* gaseous Ir(NMe2), name: (dimethylamido)iridium: r2SCAN-D4//ωB97X-D3(BJ) (remark: the singlet is spin-contaminated, so the true gap is probably about twice this) ΔE(triplet → singlet) excluding zero-point energy 0.18 eV